First-principles data

Crystal	System	Functional	Remark	Result
aqueous-phase reaction of In(OH)2(OInF(OH)(H2O))(H2O) with H2O2 to give InF(OH)(OOH)(H2O) and In(OH)3(H2O)	non-ionized species at 1 mol·L⁻¹ in pure water, solvent not modeled explicitly	LC-ωPBE-D3(BJ)/SMD//B3LYP-D4	checked against only a few measurements	free-energy change ΔG from reactants to products at 25 °C 53.0 kJ mol⁻¹
aqueous reaction H2SO4 + In(OH)2(OIn(OH)2(H2O))(H2O) → S(O)2(OH)(OIn(OH)2(H2O)) + In(OH)3(H2O)	non-ionized species at 1 mol·L⁻¹ in pure water, solvent not modeled explicitly	ωB97M-V/SMD//B3LYP-D4	checked against only a few measurements	free-energy change ΔG from reactants to products at 25 °C -54.8 kJ mol⁻¹; electronic reaction energy -48.9 kJ mol⁻¹